Simulation summary

wet chemical oxidation of the Si-Ge bond in SiGe (cluster model Si(GeH₃)(OH)F-GeH₃) by HO₂⁻ in water, multistep oxidation in 1 M etchant with 3 extra explicit solvent waters
functional: LC-ωPBE-D3(BJ)/SMD//B3LYP-D4
remark: this method missed its lab check
ΔG of the reactant complex vs. separated reactants (25 °C): -24.0 kJ mol⁻¹
Gibbs activation energy ΔG‡ of TS1 measured from the separate reactants (2 H transfers with formation of the Si-O bond, 25 °C): 18.6 kJ mol⁻¹
relative free energy ΔG of the adduct IM1 at 25 °C (separated reactants taken as zero): -17.3 kJ mol⁻¹
G(TS2) − G(separated reactants) for the Si–Ge bond-breaking step at 25 °C: 3.2 kJ mol⁻¹
relative Gibbs energy ΔG of INT2 (bond cleaved, incoming group bound to the central atom, 25 °C, separated reactants as zero): -13.3 kJ mol⁻¹
Gibbs energy of the third transition state relative to the separated reactants (Ge-O forms, O-O breaks and H transfer, 25 °C): 46.0 kJ/mol

Ta₃N₅ (Cmcm), vanadium substituting for Ta, Wyckoff position 8f, coordinated by 6 N at 2.09 Å on average
functional: HSE06
remark: this method missed its lab check on levels
FWHM at room temperature of the luminescence from hole capture by a centre of charge -1: 0.55 eV

Pca2_1 Hf₀.₅Zr₀.₅O₂(111) ferroelectric capacitor with Rh(111) electrodes under short-circuit boundary conditions, 6 cation planes thick, ordered alloy, fcc Rh strained to fit the film, abrupt single-domain model, polarization counted from cubic fluorite, with 1/2 O removed and 1/2 N added for each outermost cation at its top interface, polarized toward the top interface
functional: PBEsol on r2SCAN+rVV10 geometries
remark: the same calculation in HSE06 missed its lab check
electron barrier Φe at the interface with negative bound polarization charge: 1.73 eV
Schottky barrier for electrons ΦBn (P toward the contact): 1.49 eV
Schottky barrier for holes ΦBp (P away from the contact): 2.29 eV
p-type Schottky barrier with polarisation pointing towards the interface: 2.53 eV

alpha-quartz SiO₂, Hf–F complex (HfSi–FO), charge 0, spin 1/2, about C1 symmetry, nucleus: Hf with 3 O at 1.91 to 1.92 Å and 1 F at 1.99 Å, part of the defect, 2.94 Å from the atom with the most spin
functional: DD-PBE0 on HSE06 geometries
remark: this charge is never the stable one
net spin within the atom's Voronoi cell: 0.150 electrons

RuAl (Pm-3m), I trapped at a vacancy of Al, I next to 8 Ru and 6 Al, including the vacancy's formation, I taken from HI with release of H2, removed Al referred to the pure element
functional: r2SCAN
remark: not checked against measurements
solution energy E_sol excluding zero-point energy: 3.54 eV
E_sol (with ZPE): 3.57 eV

freestanding Hf₀.₅Zr₀.₅O₂ membrane with (111) faces and 6 cation layers, derived from the monoclinic P21/c polymorph, Hf and Zr in alternate planes, bare, doped with 1 Ti for Hf per 49 Å² cell, dopants in the outermost cation layer
functional: r2SCAN on r2SCAN+rVV10 geometries
remark: the same calculation in r2SCAN+rVV10 missed its lab check
Ti seg. energy vs. mid-film position (favorable when negative): -0.360 eV per Ti

amorphous indium gallium zinc oxide with an atomic ratio of In:Ga:Zn = 2:3:1, O atom (bonded to 2 Ga and 1 Zn; 3.32 Å from the defect) at an O vacancy with one H 2.0 Å away (charge -1; as H on metal; the missing O was bonded to 1 In and 2 Ga; the metals nearest to the vacant site are In at 1.5 Å, Ga at 2.0 Å, Ga at 2.6 Å, Zn at 3.3 Å and Ga at 3.4 Å)
functional: LAK on r2SCAN geometries
remark: such values missed their lab check; a learned potential made the glass; it may ionize in a larger cell; metals trap two of the electrons, and in HSE06 such forms are almost never as stable as charge +1
oxygen-17 quadrupolar coupling C_Q: 5.02 MHz

amorphous InGaZnO4 with 6.9 OH per nm², loss peak (mostly the umbrella of CH3 bonded to Al) in the infrared difference spectrum (after less before, reacting groups only, field normal to the surface, 20 cm-1 line width) of the step O-H* + O-AlMe2* → (O)2AlMe* + CH4 (earlier: AlMe3 monomer binds at O-H and loses Me as CH4), 1.2 nm² cell
functional: r2SCAN+rVV10
remark: such values missed their lab check in r2SCAN+rVV10; one small patch, and a learned potential made the glass; noisy force constants; the product may have lower forms
harmonic vibrational wavenumber ν̃: 1201 cm^-1

amorphous In-Zn mixed oxide with a molar In-to-Zn ratio of 5:1, In atom (bonded to 5 O and 1 H; to 6 O without the defect; 1.90 Å from the defect) at interstitial H (charge -1; as H on metal; nearest metals Zn at 1.7 Å, In at 1.9 Å, In at 2.3 Å, In at 3.1 Å and In at 3.4 Å)
functional: LAK on r2SCAN geometries
remark: such values missed their lab check, which had only other elements; a learned potential made the glass; usually not the lowest form at this charge
C_Q (e²qQ/h) of ¹¹⁵In: 258 MHz

gas-phase dissociative ionization e⁻ + Sb(NEtMe)2(OH) → Sb(NEtMe)(OH)⁺ + NEtMe + 2 e⁻
functional: r2SCAN-D4//ωB97X-D3(BJ)
remark: not checked against measurements
thermodynamic energy threshold E_thr at 0 K: 8.39 eV

bare W(110), surface W atom (bonded to H and 10 W, and to Se of the adsorbate; 0.1 Å above the adsorbate-free surface's top heavy atom) beside reacted H2Se (split into Se (on W) and 2 × H (on W)), coverage 0.88 per nm²
functional: RPBE ΔSCF on r2SCAN+rVV10 geometries
remark: its lab check passed, but had no case like this; other products may be lower
W 4f7/2 binding energy (referenced to the Fermi level, calibrated to one measured line): 31.39 eV
W 4f7/2 chemical shift referenced to the substrate's own W 4f7/2 line: 0.00 eV

hydrolysis of the Si–O bond in the SiO₂ cluster model Si(OH)₂F-OSi(OH)₃ by H2O in aqueous solution, associative reaction in pure water with 2 more waters included explicitly
functional: LC-ωPBE-D3(BJ)/SMD//B3LYP-D4
remark: this method missed its lab check; the change with temperature is unreliable
base-10 logarithm of the per-bond Eyring rate (s⁻¹) in neat water at 80 °C: 2.4
base-10 logarithm of the per-bond Eyring rate (s⁻¹) in neat water at 160 °C: 2.4

the (110) surface of non-polar orthorhombic (Pbcn) Hf0.5Zr0.5O2, with water at a chemical potential of -1.5 eV from a free molecule's energy at 0 K, lowest termination found
functional: r2SCAN+rVV10
remark: not checked against measurements
θ_H2O: 5.1 H2O per nm²

aqueous [Mg(C6H5O7)(OH)(H2O)2]²⁻, octahedral, singlet, ligand bound by 1 alcohol OH and 2 carboxyl O, protonated at coordinated alcohol O; ligand, in any protonation state: citrate
functional: ωB97M-V/SMD//B3LYP-D4 with no outer waters
intrinsic atomic orbital (IAO) charge of the Mg atom: 1.64 e
intrinsic atomic orbital (IAO) charge of the citrato ligand: -2.82 e
IAO group charge averaged over the water ligands: 0.04 e
net charge of the coordinated OH group in the intrinsic atomic orbital basis: -0.90 e
IAO partial charge of the most positively charged hydrogen atom: 0.428 e

Si2N2O (Cmc21), Mn on Si's site, charge -1, spin 2, about C1 symmetry, nucleus: Si with 1 O at 1.62 Å and 3 N at 1.68 to 1.74 Å, 3.01 Å from the atom with the most spin
functional: HSE06
remark: the isotropic part lacks core polarization
weakest principal silicon-29 hyperfine coupling: -5.98 MHz
intermediate-magnitude principal value of the ²⁹Si hyperfine tensor: -6.49 MHz
²⁹Si A-tensor eigenvalue of greatest magnitude: -8.39 MHz

single Au adatom on monolayer WS₂
functional: HSE06+D3(BJ)//r2SCAN+rVV10
remark: the same calculation in r2SCAN+rVV10 missed its lab check on metal adatoms
energy change on adsorbing an isolated atom on the surface (negative if bound): -0.886 eV